crystal; case; functional; remark; result
gas-phase reaction CHI3 → CHI2 + I; -; CCSD(T)//PBE0-D3(BJ); -; bond dissociation enthalpy at 298 K 188.8 kJ/mol
amorphous HfO2 with 6.7 F per nm²; reaction Hf* + F* + SiI4(g) → HfI* + SiFI3(g) at a top Hf atom (originally bonded to 5 F and 1 O), 1.19 nm² cell; HSE06-D3(BJ)//r2SCAN+rVV10; "not checked against measurements; one patch of a glass that a learned potential made; the surface is metastable, as it has a lower form"; reaction energy of the ligand's uptake -0.39 eV